{"compound": "ordered W0.75Mo0.25Se2", "space_group": "P-6m2, no. 187", "method": "r²SCAN+rVV10", "formation energy from the elements [eV atom⁻¹]": -0.65}
{"compound": "La2NiPt0.5Ti0.5O6", "space_group": "P2_1/c, no. 14", "system": "random substitutional alloy", "method": "r²SCAN+U", "formation energy from the elements [eV atom⁻¹]": -2.86}